{"compound": "ordered InP0.2Sb0.8", "space_group": "Imm2, orthorhombic", "method": "DFT-PBEsol", "bulk modulus K [GPa]": 46}
{"compound": "SnPbAuI7", "space_group": "P1, triclinic", "method": "DFT-PBEsol", "bulk modulus K [GPa]": 14}
{"compound": "YRuZn", "space_group": "P-6m2, hexagonal", "method": "PET-OMAD-S (machine-learned potential)", "bulk modulus K [GPa]": 104}
{"compound": "Ba2As", "space_group": "Fm-3m, cubic", "method": "DFT-r2SCAN", "bulk modulus K [GPa]": 29}
{"compound": "Hf2RuRh", "space_group": "P4/mmm, tetragonal", "method": "PET-OMat-S (machine-learned potential)", "bulk modulus K [GPa]": 183}
{"compound": "BaMgAg2", "space_group": "R-3m, rhombohedral", "method": "DFT-HSE06", "bulk modulus K [GPa]": 31}
{"compound": "barium aluminum tantalate", "space_group": "P4/mmm, tetragonal", "method": "SevenNet-0 (machine-learned potential)", "bulk modulus K [GPa]": 149}
{"compound": "Ga2SiTe", "space_group": "I-42d, tetragonal", "method": "DFT-PBEsol", "bulk modulus K [GPa]": 56}
{"compound": "CsBiTe2", "space_group": "R-3m, rhombohedral", "method": "DFT (LDA)", "bulk modulus K [GPa]": 32}
{"compound": "Bi6WO12", "space_group": "R-3, rhombohedral", "method": "DFT-PBEsol", "bulk modulus K [GPa]": 90}
{"compound": "TaW3Mo4", "space_group": "Pmmm, orthorhombic", "method": "DFT-PBEsol", "bulk modulus K [GPa]": 288}
{"compound": "NbCu2Zn3", "space_group": "P4/mmm", "method": "PET-OMat-S (machine-learned potential)", "bulk modulus K [GPa]": 121}
{"compound": "Co5Al4Si", "space_group": "P4/mmm, tetragonal", "method": "DFT-PBEsol", "bulk modulus K [GPa]": 200}
{"compound": "LaPdSi", "space_group": "P-6m2, hexagonal", "method": "MACE-MPA-0 (machine-learned potential)", "bulk modulus K [GPa]": 73}
{"compound": "ScAu2AgGa2", "space_group": "P-3m1, trigonal", "method": "DFT-PBEsol", "bulk modulus K [GPa]": 115}
{"compound": "TiTaRe2", "space_group": "Pmmm", "method": "DFT-PBEsol", "bulk modulus K [GPa]": 274}
{"compound": "ordered Sn0.5Si0.5HfO4", "space_group": "Immm, orthorhombic", "method": "SevenNet-l3i5 (machine-learned potential)", "bulk modulus K [GPa]": 204}
{"compound": "Y2W2S9", "space_group": "P-1, triclinic", "method": "DFT-PBEsol", "bulk modulus K [GPa]": 49}
{"compound": "ordered In0.75Ga0.25Te", "space_group": "R3m, rhombohedral", "method": "rVV10", "bulk modulus K [GPa]": 24}
{"compound": "PtAu2Cu9", "space_group": "P-3m1, trigonal", "method": "MACE-MPA-0 (machine-learned potential)", "bulk modulus K [GPa]": 143}
{"compound": "LaY2AlC", "space_group": "P4/mmm, tetragonal", "method": "DFT-r2SCAN", "bulk modulus K [GPa]": 71}
{"compound": "LiCaBN2", "space_group": "I-4m2, tetragonal", "method": "N12", "bulk modulus K [GPa]": 66}
{"compound": "Cs2SnH6", "space_group": "P-3m1, trigonal", "method": "DFT (LDA)", "bulk modulus K [GPa]": 22}
{"compound": "MoRu4Co", "space_group": "R3, rhombohedral", "method": "PET-OMat-S (machine-learned potential)", "bulk modulus K [GPa]": 275}
{"compound": "AgIn2SbS2", "space_group": "I-4m2, tetragonal", "method": "PET-MAD-S 1.6 (machine-learned potential)", "bulk modulus K [GPa]": 48}
{"compound": "Sc3NiAl5", "space_group": "P-62m, hexagonal", "method": "DFT-PBEsol", "bulk modulus K [GPa]": 97}
{"compound": "Sn3Ge3SeS3Te2", "space_group": "Cm", "method": "DFT-PBEsol", "bulk modulus K [GPa]": 39}
{"compound": "Ti3MoCN3", "space_group": "R3m", "method": "PET-MAD-S 1.6 (machine-learned potential)", "bulk modulus K [GPa]": 262}
{"compound": "YCo2BGe", "space_group": "I4mm, tetragonal", "method": "MACE-MPA-0 (machine-learned potential)", "bulk modulus K [GPa]": 118}
{"compound": "K5H4F", "space_group": "Immm, orthorhombic", "method": "DFT-PBEsol", "bulk modulus K [GPa]": 17}
{"compound": "Rb2VMnF6", "space_group": "Fm-3m, cubic", "method": "MACE-MPA-0 (machine-learned potential)", "bulk modulus K [GPa]": 55}
{"compound": "MoMn3Ge2C2", "space_group": "P3m1, trigonal", "method": "SevenNet-l3i5 (machine-learned potential)", "bulk modulus K [GPa]": 168}